r2SCAN-D4//ωB97X-D3(BJ) predicts that the gas-phase dissociative ionization e⁻ + GaMe(OtBu) → GaMe + OtBu⁺ (rearranged) + 2 e⁻ (remark: not checked against measurements) has a thermodynamic threshold energy at 0 K of 8.40 eV.

ωB97M-V//ωB97X-D3(BJ) gives the gas-phase dissociative electron attachment e⁻ + BiCl → Bi + Cl⁻ (remark: not checked against measurements) a thermodynamic threshold energy at 0 K of -0.46 eV.

B2GP-PLYP-D3(BJ)//ωB97X-D3(BJ) gives the gas-phase dissociative ionization e⁻ + SH(OMe) → SH + OCH3⁺ (rearranged) + 2 e⁻ (remark: not checked against measurements) a thermodynamic threshold energy at 0 K of 9.63 eV.

PBE0-D3(BJ)//ωB97X-D3(BJ) predicts that the gas-phase ion-pair formation e⁻ + Ti(allyl)Cl3 → Ti(allyl)Cl2⁺ + Cl⁻ + e⁻ (remark: not checked against measurements) has a thermodynamic threshold energy at 0 K of 7.56 eV.

r2SCAN-D4//ωB97X-D3(BJ) gives the gas-phase dissociative ionization e⁻ + Ge(tBu)Cl3 → Ge(tBu)Cl2 + Cl⁺ + 2 e⁻ (remark: not checked against measurements) a thermodynamic threshold energy at 0 K of 16.94 eV.

PBE0-D3(BJ)//ωB97X-D3(BJ) gives the SbCl2⁺ + I + 2e⁻ channel in electron ionization of gaseous SbCl2I (remark: not checked against measurements) a thermodynamic threshold energy at 0 K of 10.53 eV.

CCSD(T)//ωB97X-D3(BJ) predicts that loss of neutral SH on electron ionization of gas-phase As(SH) to leave As⁺ and 2 free electrons (remark: not checked against measurements; an atom's spin-orbit lowering may be too small) has a thermodynamic threshold energy at 0 K of 12.14 eV.

PBE0-D3(BJ)//ωB97X-D3(BJ) predicts that the gas-phase ion-pair formation e⁻ + 1-C4H8 → CH3CH2CHCH⁺ (rearranged) + H⁻ + e⁻ (parent molecule: 1-butene) (remark: not checked against measurements) has a thermodynamic threshold energy at 0 K of 11.16 eV.